Calculated properties

Ga<sub>8</sub>ScK (No. 12) / GGA-PBEsol / mean bond length between the K site and its 20 nearest neighbours: 3.535 Å